Computed values

DD-r²SCAN run on HfZrO4 (space group Pc), Fe on Hf's site, net spin 5 μB at charge +1 and 6 μB at charge 0 (remark: the same atoms are lower as another defect; the spin is unsure; such values missed their lab check) finished: energy released on relaxing charge state +1 from the equilibrium geometry of charge state 0 to its own = 0.89 eV, Huang-Rhys parameter for charge state +1, from the relaxed geometry of charge state 0 = 23, effective phonon energy at charge +1, +1/0 configuration coordinate = 31 meV, energy released on relaxing charge state 0 from the equilibrium geometry of charge state +1 to its own = 1.28 eV, Huang-Rhys parameter for charge state 0, from the relaxed geometry of charge state +1 = 35, effective phonon energy at charge 0, +1/0 configuration coordinate = 31 meV
DD-r²SCAN run on alpha-quartz SiO2 (space group P3221), C on O's site next to interstitial Cu, net spin 1 μB at charge -2 and 0 μB at charge -3, in a metastable form at charge -2 (remark: one charge is never the lowest (negative U); an unsure charge correction; such values missed their lab check) finished: energy released on relaxing charge state -2 from the equilibrium geometry of charge state -3 to its own = 1.26 eV, Huang-Rhys parameter for charge state -2, from the relaxed geometry of charge state -3 = 23, effective phonon energy at charge -2, -2/-3 configuration coordinate = 46 meV, energy released on relaxing charge state -3 from the equilibrium geometry of charge state -2 to its own = 1.28 eV, Huang-Rhys parameter for charge state -3, from the relaxed geometry of charge state -2 = 22, effective phonon energy at charge -3, -2/-3 configuration coordinate = 49 meV